HSE06 run on GaAlN2 [Pmc21], Ga 2p3/2 core level finished: VBM-referenced binding energy (BE) = 1112.10 eV
HSE06 + SOC run on AgBSe₂ [P-1] finished: undoped electrical conductivity over relaxation time along the best-conducting direction at 900 K = 0.00040 ×10¹⁸ per Ω m s, intrinsic conductivity per relaxation time σ/τ at 900 K along the second most conductive axis = 0.00021 ×10¹⁸ per Ω m s, σ_3/τ (undoped, 900 K) = 7.1e-05 ×10¹⁸ per Ω m s
r²SCAN run on Hf₂N₂O [I4/mmm] finished: rms vibrational amplitude of hafnium along a single axis at T = 0 K = 0.027 Å, rms vibrational amplitude of oxygen along a single axis at T = 0 K = 0.068 Å, rms vibrational amplitude of nitrogen along a single axis at T = 0 K = 0.052 Å
r2SCAN+rVV10 run on AsBaLi [P-6m2], for T = 300 K finished: lattice thermal conductivity along the a axis within a single 100 nm grain = 2.7 W/(m K), lattice thermal conductivity along the b axis within a single 100 nm grain = 2.7 W/(m K), phonon thermal conductivity in the c direction inside one 100 nm grain = 3.2 W/(m K)
r2SCAN + SOC run on K₃MoO₇P [C2/m], hole carriers (remark: The holes are so heavy that they may hop rather than move in bands, which the calculation assumes) finished: thermoelectric power (TEP) at 600 K with doping of 1e+18 per cubic centimetre = 757 μV K⁻¹, thermoelectric power (TEP) at 600 K with doping of 1e+19 per cubic centimetre = 558 μV K⁻¹, thermoelectric power (TEP) at 600 K with doping of 1e+20 per cubic centimetre = 359 μV K⁻¹, thermoelectric power (TEP) at 600 K with doping of 1e+21 per cubic centimetre = 152 μV K⁻¹
r²SCAN run on c-Zr3N4 [I-43d] finished: stiffness coefficient c11 = 361 GPa, stiffness coefficient c12 = 109 GPa, stiffness coefficient c44 = 99.5 GPa
r²SCAN run on Ba₄Hf₃O₁₂Ti [Amm2] finished: frequency of the highest phonon mode = 818 cm⁻¹, first moment of the normalized phonon density of states = 290 cm⁻¹, Debye temperature from the first moment of the phonon density of states = 557 K, maximum phonon gap width Δω_max = 65 cm⁻¹, zero-point energy = 54.0 meV/atom, c_V(298 K) = 0.311 J g⁻¹ K⁻¹
r²SCAN run on high-temperature La₂O₆W finished: powder d_eff = 0.86 pm/V, d_max for E(2ω) ∥ E(ω) = 1.13 pm/V, Miller δ = 0.024 pm/V